Simulation summary

hybrid DFT (HSE06) predicts that CuKO in I4/mmm has a theoretical minimum direct energy gap of 2.95 eV.
r2SCAN+U gives Ni<sub>11</sub>Zn<sub>2</sub>O<sub>13</sub> in Immm a theoretical minimum direct energy gap of 3.16 eV.
hybrid DFT (HSE06) gives ZnCoFe4O8 in F-43m a theoretical minimum direct energy gap of 2.31 eV.
hybrid DFT (HSE06) gives Be<sub>4</sub>CdTe<sub>5</sub> in I-4 a theoretical minimum direct energy gap of 3.30 eV.
hybrid DFT (HSE06) gives Y<sub>3</sub>HfP<sub>4</sub>O<sub>16</sub> in P1 a theoretical minimum direct energy gap of 2.29 eV.
hybrid DFT (HSE06) gives CdAg<sub>2</sub>GeS<sub>4</sub> in Pc a theoretical minimum direct energy gap of 2.05 eV, a crystallographic density D<sub>x</sub> of 4.70 g/cm³ and an energy relative to competing phases of -16 meV per atom. Measurements on CdAg2GeS4 (orthorhombic) find a density of 4.827 g/cm³ (calculated from X-ray cell). Measurements on CdAg2GeS4 (orthorhombic, Pna2_1, Pna21) find a band gap of 2.32 eV.
hybrid DFT (HSE06) gives YKTe<sub>2</sub> in R-3m a theoretical minimum direct energy gap of 3.03 eV and a bandgap calculated with spin–orbit coupling (SOC) of 1.66 eV.
hybrid DFT (HSE06) gives BiGeTe3 in P-31m a theoretical minimum direct energy gap of 0.77 eV and a bandgap calculated with spin–orbit coupling (SOC) of 0.10 eV.